Simulation summary

Compound, Symmetry, Case, Theory, Remark, Result, experiment
InGa3AlBP6, P1, -, PBEsol, doubtful, static dielectric constant κ 12.8, -
Fe3CoPdNi, Amm2, "(010) facet, 7.3 Å thin film", PBEsol, -, work function Φ 4.68 eV, -
HfZrSe4, I-4m2, "neutral zirconium vacancy, 30-atom supercell", HSE06, "doubtful: the moment doesn't fit the electron count, so bands are partly filled on this k-mesh", computed largest Eg near the Fermi energy 0.382 eV; computed gap between the highest occupied and lowest unoccupied levels 0.000 eV; total magnetic moment per cell 2.25 Bohr magnetons; maximum local spin moment 0.264 Bohr magnetons, -
PtAu, P-6m2, "(11-20) facet, 8.3 Å thin film", PBEsol, -, computed Eg 0.00 eV, "bulk Au0.5Pt0.5 (alloy): band gap = 0 eV (metallic, no gap)"
C40 niobium disilicide, -, "(0001) facet, 8.8 Å thin film", PBEsol, -, "near-Fermi-level density of states (DOS, window half-width ≈ 0.2 eV) 0.763 states/eV per atom", -
CdHgTe2, P3m1, "(11-20) facet, 6.8 Å thin film", LDA, -, E_surf 0.28 J m⁻², -
HfZrC2, P4/mmm, "(110) facet, 7.0 Å thin film", PW91, -, "near-Fermi-level density of states (DOS, window half-width ≈ 0.2 eV) 0.176 states/eV per atom", -
beta-Ge3N4, P63/m, "(0001) surface, 6.2 Å film", PBE0@PBE, -, conduction band minimum below the vacuum level 4.46 eV, -
NaLiCa6N2, P-6m2, -, PBEsol, -, atomic volume 28.1 Å³ per atom, -
Nb2MnCoSb2, R3m, "Ni substituting for Co, 1 in 4", PW91, doubtful: it includes the strain energy of another functional's geometry, ΔE_sub 0.77 eV, -
BeZn4Se5, I-4m2, -, PBE, -, θD from the mean sound velocity 292.3 K, -
Pt3PdGeSi3, Pm, "neutral silicon vacancy (next to 2 Pd, 4 Pt and 2 Si), 32-atom host supercell, chemical potentials taken from the elemental phases", r²SCAN, -, formation energy E_f 0.89 eV, -
TiInO3, R3c, -, LDA, -, "near-Fermi-level density of states (DOS, window half-width ≈ 0.4 eV) 0.368 states/eV per atom", -
rock-salt SrS, Fm-3m, "(001) surface, 8.9 Å film", LDA, -, average nearest-neighbor distance 2.928 Å; film thickness t from the outermost nuclear positions 5.905 Å; smallest interatomic separation 2.904 Å, -
NaMgAs, P4/nmm, "(001) facet, 21.6 Å thin film", PBEsol, doubtful: it includes the strain energy of another functional's geometry, E_surf 0.29 J m⁻², -
WO3, P4/nmm, -, GW (G0W0 from PBE), -, computed Eg 1.12 eV, WO3 (P21/c): band gap = 2.8 eV (n-type)
Ti2AlC MAX phase, P63/mmc, "(11-20) facet, 4.6 Å thin film", r²SCAN, doubtful: it includes the strain energy of another functional's geometry, E_surf 2.58 J m⁻², -
Rb2SnBr3Cl3, Fmm2, -, r²SCAN+D3(BJ)-ATM, -, atomic volume 31.1 Å³ per atom, -
Zr2MoW3N6, Cm, -, r²SCAN, -, formation energy from the elements -0.76 eV atom⁻¹, -
3R-molybdenum disulfide, -, "2D form, 2-layer slab", PBE+D3(BJ), -, computed Eg 1.21 eV, -
YAl2N3, Cmc21, "(110) facet, 10.0 Å thin film", HSE06@PBE, -, computed Eg 3.08 eV, -
Ba3MgNb2O9, P-3m1, "Ti substituting for Nb, 25% Ti", LAK, "doubtful: the cells may be in different spin or electronic states, so their differences needn't come from the stated change", total magnetic moment per cell 1 Bohr magnetons; maximum local spin moment 0.137 Bohr magnetons, -
matlockite-type BaFBr, -, "neutral fluorine vacancy, 24-atom host supercell, chemical potentials taken from the elemental phases", PBEsol, -, formation energy E_f 6.28 eV, -
HfZrNiP, P21/m, "(010) facet, 3.6 Å thin film", PBEsol, -, computed Eg 0.00 eV, -